Q: What does r2SCAN give for In1 Ru5 V4 (P4/mmm)?
A: The density of states at the Fermi level is 0.85 per eV per atom.

Q: What does HSE06 give for Cu1 Ge4 O12 Tb2 (P1̄) (remark: 4f moments left out)?
A: The largest magnitude of the magnetisation integrated over one Cu-centred atomic sphere is 0.77 μ_B.